Computed values

compound & space group & case & theory & remark & overall reaction energy per atom removed [eV] \\
\hline
(001)-oriented CuCl₂ surface & - & reaction Cu* + 2 Cl* + NH3(g) → Cu vacancy + CuCl2(NH3)(g) at a top Cu atom (originally bonded to 4 Cl), 1.67 nm² cell & HSE06-D3(BJ)//r2SCAN+rVV10 & not checked against measurements; a lower magnetic state may exist; its electronic state is in doubt & 2.32 \\
fluorinated α-Al2O3(0001), with 10.2 F per nm² & - & reaction Al* + 3 F* + 3 Ga(NMe2)3(g) → Al vacancy + Al(NMe2)3(g) + 3 GaF(NMe2)2(g) at a top Al atom (originally bonded to 3 F and 3 O), in a rebuilt form of the surface, 1.37 nm² cell & RPBE//r2SCAN+rVV10 & r2SCAN+rVV10 missed its lab check on which materials etch; the starting site has a lower form; the surface has many rebuilt forms, and lower ones may exist & 3.50 \\
amorphous AlF₃ & - & reaction Al* + 3 F* + 2 H2(g) → Al vacancy + AlH2F(g) + 2 HF(g) at a top Al atom (originally bonded to 5 F), 1.39 nm² cell & HSE06-D3(BJ)//r2SCAN+rVV10 & r2SCAN+rVV10 missed its lab check on which materials etch; one site of one small amorphous model & 7.04 \\
chlorinated m-HfO₂(1̄11) with 9.2 Cl/nm² & - & reaction Hf* + 4 Cl* + PMe3(g) → Hf vacancy + HfCl4(PMe3)(g) at a top Hf atom (originally bonded to 4 O and 3 Cl), 1.31 nm² cell & HSE06-D3(BJ)//r2SCAN+rVV10 & not checked against measurements; includes the strain of a crowded layer; may include a rearrangement of the surface & 0.73 \\
Co(0001) with an adatom & - & reaction Co* + Htfac(g) → Co(tfac)(g) + 0.5 H2(g) (tfac = trifluoroacetylacetonate) at the added Co atom (originally bonded to 3 Co), 1.31 nm² cell & rev-vdW-DF2//r2SCAN+rVV10 & not checked against measurements & 1.98 \\
InF₃ in its bulk form & R-3c & etch reaction InF3(s) + 2 H(Me2amd)(g) → InF(Me2amd)2(g) + 2 HF(g) (Me2amd = N,N'-dimethylacetamidinate) & RPBE//r2SCAN+rVV10 & only r2SCAN+rVV10 has a lab check's verdict & 1.61 \\
(0001)-oriented LaF₃ surface & - & reaction La* + 3 F* + THF(g) → La vacancy + LaF3(THF)(g) at a top La atom (originally bonded to 9 F), 1.33 nm² cell & ωB97M-V//r2SCAN+rVV10 & not checked against measurements & 5.43 \\
(110)-oriented CuI surface & - & reaction Cu* + I* + 2 CO(g) → Cu vacancy + CuI(CO)2(g) at a top Cu atom (originally bonded to 3 I), 1.52 nm² cell & RPBE//r2SCAN+rVV10 & not checked against measurements; includes a rearrangement of the surface; the vacancy's form may be peculiar to r2SCAN+rVV10 & -0.30 \\